Calculated properties

GdCoPbSi2 (Ama2) | HSE06 (remark: doubtful: it includes the strain energy of another functional's geometry) | energy relative to the ordered I4mm structure -35.38 meV/atom